Simulation summary

crystal	case	method	remark	barrier to hop into a neighbouring Ta vacancy [eV]	activation energy of the vacancy hop relative to Ta's own (barrier difference less binding) [eV]
Sn on Ta's site in amorphous Ta75Si25	mean over sites	PBEsol on r2SCAN geometries	not checked against measurements; a learned potential made the glass; some hops end in hardly any well; only 2 sites gave a value; sites were chosen for an easy hop of the host's atom	0.39	-0.27